Calculated properties

When Rh_Ga in Ga₂Te₅ (space group I4/m, no. 87) (sublattice concentration 1/8) is calculated with WC (remark: doubtful: it includes the strain energy of another functional's geometry), the substitution energy is 1.28 eV. When Hg_Al in CoAl₂S₄ (space group I4₁/amd, no. 141) (sublattice concentration 1/8) is calculated with DFT (PBEsol) (remark: not the ground state), the substitution energy is 3.33 eV. We ran DFT (LDA) on S substituting for Te (next to 1 Bi and 5 Sn) in Sn4BiTe5 (space group I4/m) (1 in 15) and found that its substitution energy is -0.18 eV. When Mg_Pb in Zr₅Pb₃Sb (space group P6₃/mcm, no. 193) (sublattice concentration 1/12) is calculated with DFT (LDA) (remark: doubtful: it includes the strain energy of another functional's geometry), the substitution energy is 1.60 eV. We ran DFT (r2SCAN) on Ge_Cu in stannite Cu₂HgSnS₄ (sublattice concentration 1/8) and found that its substitution energy is 2.21 eV. We ran r2SCAN+rVV10 on I_Cl in Fr₂PtCl₆ (space group Fm-3m, no. 225) (sublattice concentration 1/24) (remark: doubtful: it includes the strain energy of another functional's geometry) and found that its substitution energy is 0.64 eV. We ran rVV10 on Sc_Hf in HfS₃ (space group P2₁/m, no. 11) (sublattice concentration 1/8) and found that its substitution energy is 0.65 eV. When Cd_Ag in KAgF₆ (space group R-3m, no. 166) (sublattice concentration 1/4) is calculated with DFT (r2SCAN) (remark: doubtful: two programs disagree under PBEsol), the substitution energy is 0.39 eV.